First-principles data

Compound; Case; Functional; Remark; Result
lutetium-doped wurtzite AlN (8.33% of cation sites); zero pressure, one Al₄₄Lu₄N₄₈ SQS; r²SCAN+rVV10; -; "mean Bader charge of Al 2.50 e; mean Bader charge of Lu 1.93 e; mean Bader charge of N -2.45 e"
planar-constrained hexagonal h-AlN with 16.7% of the cations replaced by In; on a wurtzite-phase (0001) template at -1% epitaxial strain, single quasirandom Al₄₀In₈N₄₈ supercell; r²SCAN+rVV10; -; "mean Bader charge of Al 2.52 e; mean Bader charge of In 1.63 e; mean Bader charge of N -2.37 e"
Al-doped tetragonal (P42/nmc) Hf₀.₅Zr₀.₅O₂ with Al on 6.25% of cation sites and compensating vacancies on 1.56% of O sites; in-plane lattice fixed to the polar phase's (001) plane at 0% biaxial strain, most stable orientation of this phase, one Hf₁₅Zr₁₅Al₂O₆₃ special quasirandom structure; r²SCAN+rVV10; the tetragonal cell is distorted, and is tetragonal only on average; "mean Bader charge of Al 2.59 e; mean Bader charge of Hf 2.72 e; mean Bader charge of Zr 2.70 e; mean Bader charge of O -1.37 e"
wurtzite Al₀.₇₅Sc₀.₂₅N with Hf on 4.17% of the cation sites and C on 4.17% of the anion sites; zero pressure, one Al₃₄Sc₁₂Hf₂C₂N₄₆ SQS; r²SCAN+rVV10; -; "mean Bader charge of Al 2.49 e; mean Bader charge of Sc 1.89 e; mean Bader charge of Hf 2.24 e; mean Bader charge of N -2.31 e; mean Bader charge of C -2.75 e"
planar-constrained hexagonal h-AlN with 8.33% of the cations replaced by Sc; on a wurtzite-phase (0001) template at -3% epitaxial strain, single quasirandom Al₄₄Sc₄N₄₈ supercell; r²SCAN+rVV10; -; "mean Bader charge of Al 2.52 e; mean Bader charge of Sc 1.83 e; mean Bader charge of N -2.47 e"
zinc-blende-type Al₀.₈₃Sc₀.₁₇N alloyed with Y at a cation fraction of 12.5%; zero pressure, one Al₃₄Sc₈Y₆N₄₈ SQS; r²SCAN+rVV10; -; "mean Bader charge of Al 2.48 e; mean Bader charge of Sc 1.86 e; mean Bader charge of Y 1.94 e; mean Bader charge of N -2.31 e"
scandium-doped wurtzite AlN (33.3% of cation sites); (0001) film, εxx = εyy = -3%, single SQS cell (Al₃₂Sc₁₆N₄₈); r²SCAN+rVV10; -; "mean Bader charge of Al 2.50 e; mean Bader charge of Sc 1.86 e; mean Bader charge of N -2.29 e"
calcium- and zirconium-codoped wurtzite AlN, with 4.17% and 4.17% of cation sites occupied, respectively; zero pressure, one Al₄₄Ca₂Zr₂N₄₈ SQS; r²SCAN+rVV10; -; "mean Bader charge of Al 2.50 e; mean Bader charge of Ca 1.42 e; mean Bader charge of Zr 2.31 e; mean Bader charge of N -2.44 e"
planar-constrained hexagonal h-AlN with 8.33% of the cations replaced by Sc; zero pressure, one Al₄₄Sc₄N₄₈ SQS; r²SCAN+rVV10; -; "mean Bader charge of Al 2.52 e; mean Bader charge of Sc 1.88 e; mean Bader charge of N -2.47 e"
boron-doped wurtzite AlN (16.7% of cation sites); zero pressure, one Al₄₀B₈N₄₈ SQS; r²SCAN+rVV10; -; "mean Bader charge of Al 2.50 e; mean Bader charge of B 2.19 e; mean Bader charge of N -2.45 e"
P21/c monoclinic Hf₀.₅Zr₀.₅O₂ with 12.5% Al and 6.25% Ge cation-site substitution and 3.12% compensating O-site vacancies; zero pressure, one Hf₁₃Zr₁₃Al₄Ge₂O₆₂ SQS; r²SCAN+rVV10; -; "mean Bader charge of Al 2.59 e; mean Bader charge of Hf 2.72 e; mean Bader charge of Zr 2.68 e; mean Bader charge of Ge 2.51 e; mean Bader charge of O -1.38 e"
planar-constrained hexagonal h-AlN with 25% of the cations replaced by Y; zero pressure, one Al₃₆Y₁₂N₄₈ SQS; r²SCAN+rVV10; -; "mean Bader charge of Al 2.50 e; mean Bader charge of Y 1.96 e; mean Bader charge of N -2.36 e"